Calculations on a (1 1 0)-oriented surface of AuInSb (space group F-43m) (t_film = 11.8 Å) with LDA yield an electronic density of states near the Fermi level (within about 0.2 eV) of 0.545 states/eV per atom.
With HSE06, we obtain for the (001) surface of CoAsTe (space group P213) (11.8 Å film) an EA of 4.37 eV.
Calculations on a (1 1 0)-oriented surface of CaY3Bi4 (space group P2/c) (t_film = 11.2 Å) with r²SCAN+SOC (remark: doubtful) yield an electronic density of states near the Fermi level (within about 0.2 eV) of 0.461 states/eV per atom.
Calculations on La2Zn5Al3 (space group P-4m2) with BLYP yield an electronic density of states near the Fermi level (within about 0.4 eV) of 0.449 states/eV per atom.
Calculations on the C_{N} defect (site 2 of 2) in Sc4ZnN3 (space group P6_3/mmc) (16.7% C-doped) with r2SCAN yield a cell length a of 3.210 Å, a c of 24.97 Å, a ⟨dNN⟩ (dopant site, 6-fold coordination) of 2.248 Å and a change in cell volume per atom of 2.542 %.
Calculations on the Lu_{Nb} defect in NbTe4 (space group C2/c) (1 of 8 replaced) with PBEsol yield a cell length a of 9.180 Å, a b of 9.179 Å, a c of 6.886 Å, a ⟨dNN⟩ (dopant site, 8-fold coordination) of 2.993 Å and a change in cell volume per atom of 0.759 %.
With r2SCAN, we obtain for a (0 1 0)-oriented surface of YCuSTe (space group P2_1/c) (t_film = 11.0 Å) an EA of 4.60 eV.
Calculations on H8N2ClF (space group F-43m) with HSE06 yield a mean atomic volume of 8.0 Å³/atom.